1. Ge23Si6Se71 glass: r²SCAN+rVV10 (remark: a learned potential made the glass) harmonic heat capacity (500 K) 0.326 J/(g K), harmonic heat capacity (600 K) 0.329 J/(g K)
2. (In2O3)0.516(SnO2)0.387(Ga2O3)0.097 glass: r²SCAN+rVV10 (remark: a learned potential made the glass; this method failed its lab check; its conductivities tend to be low) Allen-Feldman thermal conductivity (600 K) 0.889 W/(m K)
3. amorphous Ge41As25Se34: r²SCAN+rVV10 (remark: a learned potential made the glass) mean Born charge (As) -0.38 e, mean Born charge (Ge) 1.83 e, mean Born charge (Se) -1.89 e
4. (HfO2)0.615(SrO)0.359(Sc2O3)0.026 glass: r²SCAN+rVV10 (remark: a learned potential made the glass) electronic dielectric constant 3.78, static dielectric constant 16.2